Calculated properties

## molybdenite (MoS2) in P63/mmc, no. 194, hydrogen-carbon pair (H_i–C_S), 2H polytype, at the measured lattice, charge -1, atom: S with 3 Mo at 2.40 Å and 1 C at 2.75 Å, 2.8 Å from the defect
HSE06 ΔSCF on r2SCAN geometries results
remark: such values missed their lab check, which had only other elements
S 2p core-level shift relative to the perfect crystal: -0.54 eV